r2SCAN+U predicts that LiNiPtO4 (Imma) has a VB1–VB2 splitting in the spin channel of the VBM of 0.05 eV.
r2SCAN predicts that NaCa3OsO6 (R-3c) has a VB1–VB2 splitting in the spin channel of the VBM of 0.00 eV.
r2SCAN predicts that Ce3(BO3)S3 (P-1) has a VB1–VB2 splitting in the spin channel of the VBM of 0.00 eV and a depth of the opposite-spin valence-band top below the VBM of 1.66 eV.
r2SCAN+U gives MgCoTeO6 (P-31c) a VB1–VB2 splitting in the spin channel of the VBM of 0.00 eV.
r2SCAN predicts that K3Ag2HP4O14 (P-1) has a VB1–VB2 splitting in the spin channel of the VBM of 0.00 eV.
r2SCAN+rVV10 predicts that C22H30MnN12O8 (P-1) has a VB1–VB2 splitting in the spin channel of the VBM of 0.36 eV and a depth of the opposite-spin valence-band top below the VBM of 1.72 eV.
r2SCAN+rVV10 gives RbPuSnI6 (P312) a VB1–VB2 splitting in the spin channel of the VBM of 0.07 eV and a depth of the opposite-spin valence-band top below the VBM of 0.32 eV.
r2SCAN+U gives Ba2Fe7O18 (P-1) a VB1–VB2 splitting in the spin channel of the VBM of 0.22 eV.
r2SCAN+rVV10 gives K2TlRuBr6 (P-1) a VB1–VB2 splitting in the spin channel of the VBM of 0.05 eV.
r2SCAN+U gives V2O3F3 (P1) a VB1–VB2 splitting in the spin channel of the VBM of 0.17 eV.
r2SCAN gives Np2O5 (C2/c) a VB1–VB2 splitting in the spin channel of the VBM of 0.01 eV.
r2SCAN predicts that PdIrF6 (P-31c) has a VB1–VB2 splitting in the spin channel of the VBM of 0.00 eV.
r2SCAN+U gives CsNa2CeBr6 (R3) a VB1–VB2 splitting in the spin channel of the VBM of 1.25 eV and a depth of the opposite-spin valence-band top below the VBM of 1.25 eV.
r2SCAN+U gives KBa2Ni2F9 (R3m) a VB1–VB2 splitting in the spin channel of the VBM of 0.00 eV and a depth of the opposite-spin valence-band top below the VBM of 0.08 eV.
r2SCAN+rVV10 gives Tl2NpGeSe4 (P2/m) a VB1–VB2 splitting in the spin channel of the VBM of 0.29 eV.
r2SCAN+rVV10 predicts that KAgPuS3 (P21/m) has a VB1–VB2 splitting in the spin channel of the VBM of 0.11 eV.
r2SCAN predicts that AgPdZr2F11 (C2/m) has a VB1–VB2 splitting in the spin channel of the VBM of 0.00 eV.
r2SCAN+rVV10 predicts that Tl3La2NpTe6 (C2/m) has a VB1–VB2 splitting in the spin channel of the VBM of 0.21 eV.
r2SCAN+rVV10 predicts that C16H32CoN6O14 (P-1) has a VB1–VB2 splitting in the spin channel of the VBM of 0.15 eV and a depth of the opposite-spin valence-band top below the VBM of 0.46 eV.
r2SCAN predicts that CsMnRu2O8 (P-1) has a VB1–VB2 splitting in the spin channel of the VBM of 0.10 eV.
r2SCAN predicts that MnSiN2 (Pna21) has a VB1–VB2 splitting in the spin channel of the VBM of 0.15 eV.
r2SCAN+U gives Rb3NiO3 (C2/m) a VB1–VB2 splitting in the spin channel of the VBM of 0.13 eV.
r2SCAN+U predicts that AgCuNiF6 (P-31c) has a VB1–VB2 splitting in the spin channel of the VBM of 0.00 eV.
r2SCAN gives Sr3Mn2N4 (Pnna) a VB1–VB2 splitting in the spin channel of the VBM of 0.11 eV.
r2SCAN+U+rVV10 gives HgFe2Br8 (C2/m) a VB1–VB2 splitting in the spin channel of the VBM of 0.01 eV.
r2SCAN gives SrAg3Ti4O12 (Im-3) a VB1–VB2 splitting in the spin channel of the VBM of 0.00 eV.
r2SCAN gives MnPd3O8 (R-3m) a VB1–VB2 splitting in the spin channel of the VBM of 0.00 eV.
r2SCAN+U+rVV10 gives WHCl6 (P-1) a VB1–VB2 splitting in the spin channel of the VBM of 0.66 eV.
r2SCAN+U+rVV10 gives Na6MnBr6Cl2 (Fm-3m) a VB1–VB2 splitting in the spin channel of the VBM of 0.11 eV.
r2SCAN gives Li14Mn2Se9 (P-3) a VB1–VB2 splitting in the spin channel of the VBM of 0.02 eV.
r2SCAN+U predicts that SrCrVO5 (C2/c) has a VB1–VB2 splitting in the spin channel of the VBM of 0.14 eV.
r2SCAN gives Ag3Zr2F14 (P-1) a VB1–VB2 splitting in the spin channel of the VBM of 0.04 eV.